ordered Ta4.5Nb3.5C6N3 in P-31m, #162 | r2SCAN meta-GGA | density: 10.69 g/cm³ | energy above competing phases: 104 meV/atom | cohesive energy: 7.72 eV/atom | states at Fermi level: 0.22 per eV per atom
NaTi2(AsO4)3 in R-3c | r2SCAN meta-GGA | density: 3.52 g/cm³ | energy above competing phases: -11 meV/atom | cohesive energy: 5.02 eV/atom
Ge15Si2 in F-43m, #216 | HSE06 hybrid DFT | computed band gap: 1.47 eV
SnZnBa6O2 in Pmma, #51 | r2SCAN meta-GGA | volume: 32.6 Å³/atom
SnAl2In6ZnN10 in P1, #1 | r2SCAN meta-GGA | formation energy: -0.38 eV/atom
GaNiCa in P4/nmm, #129 | r2SCAN meta-GGA | net magnetic moment: 0.00 μB/atom
In6Ga6O15(AsO4)2 in P321 | HSE06 hybrid DFT | computed band gap: 2.49 eV
Hf15N16 in Im-3m, #229 | r2SCAN+rVV10 | formation energy: -1.97 eV/atom